DFT results

According to optB88-vdW on rev-vdW-DF2 geometries, an ordered monolayer of the sulfonic acid C6H6O3S (R-SO3H → RSO3* + ½ H2, R = phenyl) on bare Al(111) (4.84 molecules per nm², 2 per cell) (remark: this kind of calculation missed its lab check; such changes were mostly too negative; noisy by about 0.05 eV; a thicker slab binds a little more weakly) has a change in work function on coating of -1.96 eV. According to optB88-vdW on rev-vdW-DF2 geometries, an ordered monolayer of the aminosilane C22H49NSi (O-H* + R-SiMe2(NMe2) → O-SiMe2R* + HNMe2, R = octadecyl) on hydroxylated monoclinic HfO2(001), with 7.6 bridging OH per nm² (2.53 molecules per nm², 2 per cell) (remark: this kind of calculation missed its lab check; such changes were mostly too negative) has a change in work function on coating (the step in the vacuum level, with no band bending) of -0.33 eV.